Computed values

the gas-phase dissociation CrS⁻ → Cr + S⁻ / ωB97M-V//ωB97X-D3(BJ) (remark: not checked against measurements) / reaction energy for dissociation at 0 K: 2.64 eV
a-InGaZnO4 (cooling rate 3 K/ps), Ga atom (bonded to 4 O at 1.78 to 1.91 Å), defect-free, quenched sample 8 / HSE06 on r2SCAN geometries (remark: such values missed their lab check; a learned potential made the glass) / ⁷¹Ga C_Q: -21.3 MHz
bare RuAl(110), C atom (in C4H11NSi; bonded to 3 H and C; C-C 1.51 Å) of reacted SiH3(NEt2) (split into C4H11NSi (on Al and Ru) and 2 × H (on Ru)), coverage 1.00 per nm² / r2SCAN on r2SCAN+rVV10 geometries (remark: other products may be lower) / C Bader charge (ground state): 0.02 e / q_Bader(C) with the core hole (hole charge included): -1.11 e / change in adsorbate Bader electron population from the ground state to the core-hole state (overestimates electron transfer): 0.53
reaction cod* + O* → cyclo[CH2CH2CHCHCH2CHCHCH]* + OH* on Rh(211), cod: 1,5-cyclooctadiene / harmonic transition-state theory on optB88-vdW//rev-vdW-DF2 (remark: the same calculation in rev-vdW-DF2 missed its lab check on barriers) / log10 of the forward reaction rate per site in s⁻¹ at unit coverages and 200 °C: -1.7 / log10 of the forward reaction rate per site in s⁻¹ at unit coverages and 300 °C: 0.9 / log10 of the forward reaction rate per site in s⁻¹ at unit coverages and 400 °C: 2.7 / log10 k_b (s⁻¹ per site, unit coverages) at 300 °C: -3.3
zinc-blende GeSi (F-43m), interstitial W, ordered model, neutral / HSE06 (partly with r2SCAN force constants) + T-matrix and Boltzmann transport (remark: the same calculation in r2SCAN missed its lab check; from a small supercell, whose images affect the defect strongly; the real, disordered material conducts heat much less well) / lattice thermal conductivity at room temperature for a defect concentration of 1 × 10¹⁷ cm⁻³: 132 W/m·K / κ_L at room temperature with 1 × 10¹⁸ defects/cm³: 124 W/m·K / lattice heat conductivity for 1 × 10¹⁹ defects per cubic centimeter at room temperature: 85.6 W/m·K / lattice thermal conductivity (LTC) with 1 × 10^20 defects/cm^3 at room temperature: 34.1 W/m·K / lattice thermal conductivity κ_L (300 K, 1e21 defects/cm³): 11.3 W/m·K
initially adsorbate-free p(2×2) asymmetric-dimer Si(100) slab with Cl added at an areal density of 10.2 nm⁻², one impact of a neutral 25 eV Ar atom, incident along the normal, aimed at a point 0.1 Å from the highest Si atom, on a line that passes 1.85 Å from Cl 1.0 Å above the top and 0.10 Å from Si at the top, slab at 0 K / r2SCAN molecular dynamics (remark: not checked against measurements; one trajectory, not a mean) / rotational and vibrational kinetic energy of the SiCl2 ejected from the front (as it comes clear): 0.55 eV
bare C54-TiSi2(001), Si atom (in H7NSi3; bonded to 2 H and N, and to Si and Ti of the surface) of reacted trisilylamine (split into H8NSi3 (on Si and Ti) and H (on Si and Ti)), coverage 0.64 per nm² / r2SCAN ΔSCF on r2SCAN+rVV10 geometries (remark: not checked against measurements; the thin slab distorts; the surface is metastable, as it has a lower form; other products may be lower) / Si 2p3/2 core-level shift with respect to gaseous SiH3(NSi2H6) (its Si bound to 3 H and N) after addition of the adsorbate-free surface work function: -2.76 eV / initial-state part of the Si 2p3/2 shift (relative to Si bonded to 3 H and N in gaseous SiH3(NSi2H6), after adding the adsorbate-free surface's work function): 0.32 eV / final-state (screening) part of the Si 2p3/2 shift (relative to Si bonded to 3 H and N in gaseous SiH3(NSi2H6), after adding the adsorbate-free surface's work function): -3.08 eV
the gas-phase ion-pair formation e⁻ + SeH(iPr) → SeH⁻ + iPr⁺ + e⁻ / r2SCAN-D4//ωB97X-D3(BJ) (remark: not checked against measurements) / 0 K thermochemical threshold energy: 7.66 eV